DFT results

1. monoclinic Ca4CuAu3Ga2 in Cm: HSE12s volume per atom 23.1 A^3/atom
2. VRuCo2 in P4/mmm: PBEsol Debye temperature from elastic constants 580.8 K
3. CsHS in P21/m, -0.5% biaxial strain in the (010) plane: HSE06 computed minimum vertical band gap 4.270 eV
4. MgScAu2Si2 in P-6m2: PBEsol bulk modulus 114 GPa